| Compound | Space group | Case | Method | Remark | Result |
|---|---|---|---|---|---|
| Mg₂AsI | R3m | (0001)-plane biaxial strain: -3% | LDA | without LO-TO splitting | top optical phonon 371 cm⁻¹ |
| Cd₂InO | Cmcm | - | MACE-MPA-0 (machine-learned potential) | - | energy of formation -0.5 eV per atom |
| Nb3VSe8 | P3m1 | +3.38% shear strain between [0001] and [1-100] | PBE+D3(BJ) | - | mean distance to the nearest neighbour 2.561 Å; shortest distance from Se to its first shell of neighbours 2.488 Å; longest distance from Se to its first shell of neighbours 2.595 Å |
| Al2NP | P-6m2 | - | PET-MAD-S 1.6+D3(BJ) (machine-learned potential) | doubtful: it relaxed to a cell whose proportions differ from the given one's by over 8% | volume 21 Å³ per atom |